Simulation summary

Compound & Symmetry & System & Theory & Volume [Å³ per atom] \\
\hline
In4BAs3Sb2 & R3m & +1.5% biaxial strain in the (11-20) plane & PET-OMat-S (machine-learned potential) & 29.2 \\